| Compound | Space group | Functional | Average of the 8 shortest interatomic distances from the Hf site [Å] |
|---|---|---|---|
| HfPt2Se5Te | Cm, No. 8 | r2SCAN+rVV10 | 2.882 |
| TaHfW4 | C2/m | r²SCAN | 2.865 |
| HfTa2W8 | C2/m | r²SCAN | 2.829 |
| Hf2NbVO8F2 | Cm, No. 8 | HSE | 2.428 |